DFT results

With optB86b-vdW, we obtain for an isolated sheet of hexagonal indium monotelluride (P-6m2) (number of layers: 3) an electron affinity (EA) of 4.29 eV.
With GGA-PBEsol, we obtain for monoclinic aluminum niobate(100) surface (C2/m) (11.6-Å-thick slab) an electron affinity (EA) of 4.37 eV.
Calculations on a sheet of Si4H with GGA-PBEsol yield an electron affinity (EA) of 3.83 eV.
Calculations on rhombohedral perovskite lanthanum aluminate(11-20) surface (8.0-Å-thick slab) with PBE+D3 yield an electron affinity (EA) of 2.43 eV.
Calculations on the (010) surface of GeSi2N4 (P21/m) (7.5 Å film) with WC yield an electron affinity (EA) of 4.93 eV.
With GGA-PBE, we obtain for monoclinic AlAgSSe(010) surface (Cc) (12.5-Å-thick slab) an electron affinity (EA) of 4.10 eV.
With GGA-PBEsol, we obtain for monoclinic zirconium titanate(100) surface (C2/m) (12.2-Å-thick slab) an electron affinity (EA) of 3.82 eV.
Calculations on the (110) surface of SnSiO4 (C2221) (15.3 Å film) with r2SCAN+D3(BJ) yield an electron affinity (EA) of 5.51 eV.